First-principles data

TiSi2GeO8 (P-1, triclinic) | PET-OMAD-S (machine-learned potential) | average volume per atom 8.8 Å³ per atom
Ni2Si (I4/mmm, tetragonal), using the Pt2Si cell parameters | DFT (LDA) | magnetization M 0.00 Bohr magnetons per atom